Formula, Symmetry, Case, experimental value, Method, Remark, Formation enthalpy [eV]
Pd, Fm-3m, "neutral Pd vacancy, 27-atom cell, from the pure elements", "Pd (fcc, Fm-3m): vacancy formation energy 1.85 eV", PET-OMat-S (machine-learned potential), -, 1.15
ZnCdTi2O6, R3, "neutral Zn-on-Cd antisite, 40-atom cell, from the pure elements", -, r²SCAN+D3(BJ)-ATM, doubtful: it includes the strain energy of another functional's geometry, -0.35
YTaO4, #4, "neutral Y vacancy (V_Y), 24-site supercell, all Δμ = 0 relative to the elemental phases", -, PET-OMat-S (machine-learned potential), -, 12.12
AgAl, #166, "neutral Al vacancy (V_Al), 32-atom host supercell, Al-rich regime", -, PBE, -, 0.59
monoclinic WO3, #14, "neutral O vacancy (V_O) (site 6 of 6), 32-atom host supercell, W-rich regime", -, LAK, doubtful: it includes the strain energy of another functional's geometry, 1.95
SnSi4C5, #160, "neutral C vacancy (V_C) (site 4 of 5), 40-site supercell, all Δμ = 0 relative to the elemental phases", -, PW91, doubtful: it includes the strain energy of another functional's geometry, 2.97
D023 Pd3Tl, -, "neutral Tl antisite on the Pd site (Tl_Pd) (site 3 of 3), 32-atom host supercell, Pd-rich regime", -, r²SCAN+D3(BJ)-ATM, doubtful: it includes the strain energy of another functional's geometry, 1.46
Y3ScIn2N6, #47, "neutral interstitial N (N_i), 24-site supercell, all Δμ = 0 relative to the elemental phases", -, r2SCAN, -, 1.48
LaYCl6, #174, "neutral interstitial Li (Li_i), 24-site supercell, all Δμ = 0 relative to the elemental phases", -, MACE-MPA-0+D3(BJ) (machine-learned potential), -, -1.55
SnBi4Te7, #164, "neutral Bi antisite on the Te site (Bi_Te) (site 1 of 4), 36-site supercell, all Δμ = 0 relative to the elemental phases", -, rev-vdW-DF2, -, 1.26
InP, -, "neutral interstitial H (H_i), 32-atom host supercell, In-rich regime", -, PBE+D3(BJ), doubtful: it includes the strain energy of another functional's geometry, 1.62
Na6SbBi, P-6m2, "neutral Li interstitial, 24-atom cell, from the pure elements", -, SCAN, doubtful: it includes the strain energy of another functional's geometry, 0.51
LaRu2P2, #139, "neutral P antisite on the Ru site (P_Ru), 25-site supercell, all Δμ = 0 relative to the elemental phases", -, PBE, -, 2.42
In3GaP4, #115, "neutral Ga vacancy (V_Ga), biaxially strained by +1.6% in the (001) plane (ordered-cell indices), supercell of 32 atoms, chemical potentials of the pure elements", -, PBE, -, 4.05
NbSe2, -, "neutral Nb vacancy in a sheet, 36-atom cell, Nb-rich", -, LDA, doubtful: it includes the strain energy of another functional's geometry, 5.16
PtTe, #166, "neutral interstitial O (O_i), 28-atom host supercell, Pt-rich regime", -, PBEsol, doubtful: it includes the strain energy of another functional's geometry, -0.16
filled skutterudite LaFe4P12, -, "neutral P vacancy (V_P), 34-site supercell, all Δμ = 0 relative to the elemental phases", -, MACE-MPA-0 (machine-learned potential), -, 2.86
CdZn2Se3, #186, "neutral Cd vacancy (V_Cd), 48-site supercell, all Δμ = 0 relative to the elemental phases", -, PET-OMAD-S+D3(BJ) (machine-learned potential), -, 2.35
Mg5Cd2O7, #12, "neutral O vacancy (V_O) (site 4 of 4), 42-site supercell, all Δμ = 0 relative to the elemental phases", -, AM05, doubtful: it includes the strain energy of another functional's geometry, 4.27
GaScO3, #8, "neutral Ga antisite on the Sc site (Ga_Sc) (6-fold site), 30-site supercell, all Δμ = 0 relative to the elemental phases", -, PBE, -, 4.45
HfZrSe2Te2, P3m1, "neutral H interstitial, 24-atom cell, from the pure elements", -, PET-OMat-S (machine-learned potential), doubtful: it includes the strain energy of another functional's geometry, 0.63
Ge3Si5, Amm2, "neutral Ge vacancy (site 1 of 2), 32-atom cell, Ge-rich", -, rev-vdW-DF2, doubtful: it includes the strain energy of another functional's geometry, 2.95
TiPtSe4, P-3m1, "neutral Ti vacancy, 24-atom cell, from the pure elements", -, optB88-vdW, -, 5.26
In2Al2P3As, Cm, "neutral In vacancy (site 2 of 2), under +0.5% of biaxial strain in the (001) plane (on the ordered crystal's own axes), 48-atom cell, from the pure elements", -, PET-OMat-S+D3(BJ) (machine-learned potential), -, 4.05
In2Ga4Sb3As3, #156, "neutral interstitial Ga (Ga_i), 36-site supercell, all Δμ = 0 relative to the elemental phases", -, PBE+D3, doubtful: it includes the strain energy of another functional's geometry, 1.27
K2Sb2ZrS6, #147, "neutral Sb vacancy (V_Sb), 33-site supercell, all Δμ = 0 relative to the elemental phases", -, SevenNet-l3i5 (machine-learned potential), -, 2.19
Al, -, "neutral single vacancy (V_Al), 36-site supercell, all Δμ = 0 relative to the elemental phases", "Al (fcc, Fm-3m): vacancy formation energy 0.66 eV (monovacancy, quenching)", PBEsol, doubtful, 0.71
t-Se, -, "neutral interstitial Se (Se_i), 27-site supercell, all Δμ = 0 relative to the elemental phases", -, PBE, doubtful, 1.11
CdZn4S4Te, #8, "neutral Te antisite on the S site (Te_S) (site 4 of 4), 30-site supercell, all Δμ = 0 relative to the elemental phases", -, PBEsol, doubtful: it includes the strain energy of another functional's geometry, 0.47
InGaSe2, P63mc, "neutral Ga-on-In antisite, 32-atom cell, from the pure elements", -, MACE-MPA-0+D3(BJ) (machine-learned potential), -, -0.25
Ti7WC4, R3m, "neutral C interstitial, 24-atom cell, from the pure elements", -, PBEsol, -, -2.10
NbTi3O8, #10, "neutral O vacancy (V_O) (site 3 of 4), 24-site supercell, all Δμ = 0 relative to the elemental phases", -, PBE, -, 5.48